First-principles data

Calculations on Os<sub>6</sub>La<sub>4</sub>O<sub>19</sub> (I23) with DFT-r2SCAN yield a DOS(E<sub>F</sub>) of 0.030 per eV per atom.